Calculated properties

Crystal  Symmetry  Case  Method  Remark  Result
Ag3Sn  Pmmn  slip by [010] on (001), between atomic planes 1.70 Å apart, axes b < c < a  PBEsol on r²SCAN geometries  not checked against measurements  unstable stacking fault energy γ_usf with relaxation only normal to the slip plane 868 mJ/m²
pristine Mo(110)  -  C atom (bonded to 3 H and N; one of 4 alike) of intact adsorbed SiMe2(NMe2)2, θ = 0.89 nm⁻²  RPBE ΔSCF on r²SCAN+rVV10 geometries  its lab check passed, but had no case like this; at best metastable, as a reacted form is lower  C 1s XPS peak position on a Fermi-referenced binding-energy scale calibrated with one measured line 285.99 eV